NbTiGe [P4/nmm, No. 129], (100) facet, d_slab = 10.8 Å by HISS => work function φ 4.0 eV